Computed values

When Ti3Ni4Sb4 (I-42m) (at 600 K) is calculated with DFT-r2SCAN, the frequency below which heat is carried (50%) is 54 cm-1 and the frequency below which heat is carried (90%) is 110 cm-1.

When SrSnSe3 (Pnma) (at 600 K) is calculated with r2SCAN+rVV10, the frequency below which heat is carried (50%) is 43 cm-1 and the frequency below which heat is carried (90%) is 120 cm-1.

We ran DFT-r2SCAN on CuCrHfS4 (Imma) (at 600 K) and found that its frequency below which heat is carried (50%) is 38 cm-1 and its frequency below which heat is carried (90%) is 132 cm-1.

When GdAlO3 (gadolinium aluminate) (R-3c) (at 600 K) is calculated with DFT-r2SCAN, the frequency below which heat is carried (50%) is 235 cm-1 and the frequency below which heat is carried (90%) is 578 cm-1.